Computed values

Q: What does HSEsol+SOC give for orthorhombic Y3GaInN5 [Imm2]?
A: The calculated direct band gap is 1.619 eV.

Task: estimate the HSE06+D3(BJ) result for trigonal TeS2 [P-3m1] (biaxially strained by -3% in the (0001) plane).
Answer: calculated direct band gap 0.986 eV